DFT results

1. monoclinic ZrSiSe4 (P2/m, no. 10): r2SCAN+rVV10 calculated smallest direct gap 0.29 eV
2. monoclinic ScMg3TiSb4 (C2, no. 5): r2SCAN+rVV10 ρ_calc 4.59 g/cm^3, energy above the convex hull of competing phases 71 meV per atom, E_coh per atom 3.44 eV/atom, N(EF) 0.20 per eV per atom
3. tetragonal Mn4Rh2Cu2N (I4/mmm, no. 139): r2SCAN average volume per atom 12.4 Å³/atom
4. orthorhombic Cr2CoGa (Pmma, no. 51): r2SCAN formation energy -0.08 eV/atom
5. trigonal Bi2IrVTe6 (P3, no. 143): r2SCAN+rVV10 average volume per atom 30.0 Å³/atom
6. monoclinic MnFeF6 (P21/c, no. 14): r2SCAN+U calculated band-gap energy 1.59 eV
7. orthorhombic SiOF2 (Ama2, no. 40): AFQMC on cohesion (against r2SCAN) AFQMC correction to E_coh -0.01 eV/atom
8. trigonal Zr2TiC3 (P-3m1, no. 164): r2SCAN average volume per atom 12.1 Å³/atom
9. ScSnSbS5 (P21/m): r2SCAN+rVV10 calculated band-gap energy 1.22 eV
10. tetragonal Sr2CrOsO6 (P4/mcc, no. 124), transition: Néel: r2SCAN+U fit to orders MFA antiferromagnetic transition temperature T_N by energy-mapping analysis 911 K, Curie-Weiss temperature from energy mapping -1243 K, magnon band width W_mag (fit to spin configurations) 173 meV, magnon velocity vm by energy-mapping analysis 57.0 km/s
11. triclinic InNbWN4 (P-1, no. 2): r2SCAN formation energy -0.54 eV/atom
12. tetragonal Li2Mg2Rh2B (I4/mmm, no. 139): r2SCAN average volume per atom 16.8 Å³/atom
13. Th2ZnIn (Fm-3m): r2SCAN ρ_calc 9.85 g/cm^3, energy above the convex hull of competing phases 138 meV per atom, E_coh per atom 4.12 eV/atom, N(EF) 1.03 per eV per atom
14. monoclinic Tl2RaGeTe4(10-1) surface (P21/c, no. 14): r2SCAN ionization potential 5.16 eV
15. orthorhombic Mn2ZnSi3 (Amm2, no. 38): r2SCAN net magnetic moment μ 0.00 Bohr magnetons per atom
16. MnIrGa2 (I4/mmm): PBEsol net magnetic moment μ 0.00 Bohr magnetons per atom
17. tetragonal DyV8O12 (I41/amd, no. 141): r2SCAN+U maximum altermagnetic splitting ΔE_max 0.24 eV, mean altermagnetic spin-splitting energy ⟨ΔE⟩ 0.048 eV, E(lowest non-altermagnetic order) − E(lowest altermagnetic order) 9.7 meV per magnetic atom
18. orthorhombic Na2ZnOF2 (Cmc21, no. 36): r2SCAN ion-clamped dielectric constant (r²SCAN) 2.23
19. tetragonal RuNb3O10 (I4/mmm, no. 139): HSE06 calculated smallest direct gap 1.24 eV
20. orthorhombic Ag2ZrGa (Pmma, no. 51): r2SCAN average volume per atom 18.3 Å³/atom
21. monoclinic Li6Ni2CuN3 (C2/m, no. 12): r2SCAN net magnetic moment μ 0.00 Bohr magnetons per atom
22. BaCaGe2O6 (P-1), no spin: r2SCAN ρ_calc 4.56 g/cm^3, E_coh per atom 5.37 eV/atom
23. monoclinic GaBN2 (P21, no. 4): r2SCAN formation energy -0.97 eV/atom
24. orthorhombic NbV2Se3 (Cmcm, no. 63): r2SCAN+rVV10 ρ_calc 6.44 g/cm^3, E_coh per atom 5.02 eV/atom